Computed values

When a neutral H interstitial in MgHg2 (space group I4/mmm) (27-atom cell) is calculated with DFT-PBE, the largest displacement magnitude among host-lattice atoms is 0.317 Å. When a neutral S interstitial in Zn2STe (space group R3m) (28-atom cell) is calculated with DFT-PBE, the largest displacement magnitude among host-lattice atoms is 2.031 Å. When N_i^{×} in FeSi-type AlPt (calculated in a cell of 32 atoms) is calculated with DFT-PBE, the largest displacement magnitude among host-lattice atoms is 0.361 Å. When O_i^{×} in ordered In0.75Al0.25P (space group P-4m2) (calculated in a cell of 32 atoms) is calculated with DFT-PBEsol, the largest displacement magnitude among host-lattice atoms is 0.512 Å.